{"compound": "Hf2AgCu", "space_group": "P4mm, No. 99", "method": "r2SCAN", "ab-plane electron-phonon resistivity at room temperature [μΩ·cm]": 16.49, "phonon contribution to the c-axis resistivity at room temperature [μΩ·cm]": 24.25, "electron-phonon interaction constant lambda": 0.302, "electron MFP at room temperature [nm]": 7.482}
{"compound": "Lu2AuO2", "space_group": "I4/mmm, No. 139", "method": "r2SCAN", "ab-plane electron-phonon resistivity at room temperature [μΩ·cm]": 13.08, "phonon contribution to the c-axis resistivity at room temperature [μΩ·cm]": 1711, "electron-phonon interaction constant lambda": 0.372, "electron MFP at room temperature [nm]": 11.37}
{"compound": "Hf3Mo2Pd", "space_group": "P4/mmm, No. 123", "system": "constrained to the Nb3Mo2Pd lattice", "method": "r2SCAN", "ab-plane electron-phonon resistivity at room temperature [μΩ·cm]": 20.00, "phonon contribution to the c-axis resistivity at room temperature [μΩ·cm]": 32.02, "electron-phonon interaction constant lambda": 0.596, "electron MFP at room temperature [nm]": 4.575}
{"compound": "HfMgB4", "space_group": "P6/mmm", "system": "1 + 1 superlattice", "method": "r2SCAN", "ab-plane electron-phonon resistivity at room temperature [μΩ·cm]": 7.719, "phonon contribution to the c-axis resistivity at room temperature [μΩ·cm]": 6.377, "electron-phonon interaction constant lambda": 0.211, "electron MFP at room temperature [nm]": 28.48}
{"compound": "Y3Ru2Cd", "space_group": "P4/mmm", "method": "PBEsol", "remark": "doubtful", "ab-plane electron-phonon resistivity at room temperature [μΩ·cm]": 15.24, "electron-phonon interaction constant lambda": 0.367}
{"compound": "Nb4ZnGeC2", "space_group": "P-6m2", "method": "r2SCAN", "ab-plane electron-phonon resistivity at room temperature [μΩ·cm]": 74.65, "phonon contribution to the c-axis resistivity at room temperature [μΩ·cm]": 111.1, "electron-phonon interaction constant lambda": 0.605, "electron MFP at room temperature [nm]": 3.216}
{"compound": "NbPdGe", "space_group": "P-6m2, No. 187", "method": "PBEsol", "ab-plane electron-phonon resistivity at room temperature [μΩ·cm]": 39.82, "phonon contribution to the c-axis resistivity at room temperature [μΩ·cm]": 36.14, "electron-phonon interaction constant lambda": 0.623, "electron MFP at room temperature [nm]": 3.440}
{"compound": "HfW2N3", "space_group": "R32, No. 155", "method": "r2SCAN", "ab-plane electron-phonon resistivity at room temperature [μΩ·cm]": 43.02, "phonon contribution to the c-axis resistivity at room temperature [μΩ·cm]": 70.10, "electron-phonon interaction constant lambda": 0.774, "electron MFP at room temperature [nm]": 2.944}